Simulation summary

crystal & space group & case & method & remark & work function [eV] \\
\hline
NbSeTe & P$\bar{3}$m1, No. 164 & two-dimensional (2D) nanosheet, 2-layer & PBE+rVV10L & - & 5.0 \\
ordered W$_{0.5}$Mo$_{0.5}$O$_{3}$ & Amm2, No. 38 & two-dimensional (2D) nanosheet, 2-layer & LDA & doubtful & 9.0 \\
TaMo (010) & Cmmm, No. 65 & 14.0 Å slab & PBEsol & - & 4.7 \\
orthorhombic TiNiSi (010) & Pnma, No. 62 & 7.3 Å slab & r2SCAN & - & 4.5 \\
TaWS3Se & C2/m & sheet, 1 layer & PBE+D3(BJ) & doubtful & 5.5 \\
CaBAs (010) & C2/m, No. 12 & 3.6 Å slab & r2SCAN & - & 4.8 \\
TiMoS4 & Cm & sheet, 2 layers & PBEsol & - & 6.2 \\
TaNbC (11$\bar{2}$0) & P3m1, No. 156 & 6.2 Å slab & r2SCAN & - & 3.4 \\